Simulation summary

crystal & system & theory & remark & result \\
\hline
V_O–H complex near the a-Al$_{2}$O$_{3}$/a-InGaZn$_{4}$O$_{7}$ interface & at a depth of 6.4 Å in amorphous InGaZn$_{4}$O$_{7}$ from interface 1 & HISS & one site in one model; a metastable level in HSE06; the glass itself may hold the carrier; the passivant doesn't stay bonded at the defect; includes a wider rearrangement of the stack; the same calculation in HSE06 missed its lab check & (+3/+2) charge transition level above the a-InGaZn$_{4}$O$_{7}$ VBM 2.94 eV \\
O vacancy in the vicinity of the a-InGaZn$_{4}$O$_{7}$/a-HfO$_{2}$ interface & interface 2, depth 2.9 Å into a-InGaZn$_{4}$O$_{7}$, CN(Ga) = 1, CN(Zn) = 3 & HISS & one site in one model; one charge is only metastable; the glass itself may hold the carrier; a lower structure may be missing; the same calculation in HSE06 missed its lab check & (+2/+1) charge transition level above the a-InGaZn$_{4}$O$_{7}$ VBM 3.84 eV; (+2/0) charge transition level above the a-InGaZn$_{4}$O$_{7}$ VBM 3.62 eV \\